Simulation summary

formula  space group  case  functional  ¹⁴N principal hyperfine coupling constant (smallest in magnitude) [MHz]  intermediate-magnitude principal value of the ¹⁴N hyperfine tensor [MHz]  ¹⁴N HFC tensor principal value of greatest magnitude [MHz]  part of the ¹⁴N hyperfine constant a_iso due to core-electron spin polarization [MHz]
beta-N₄Si₃  P6₃/m, hexagonal  aluminum-vacancy pair (Al_{Si}–V_{N}), charge -1, spin 1/2, on the N site with 3 Si at a mean 1.73 Å, about Cs symmetry, nucleus: N with 3 Si at 1.73 to 1.76 Å, 3.6 Å from the atom with the most spin, mean of 2 alike  HSE  7.85  7.99  10.3  -0.45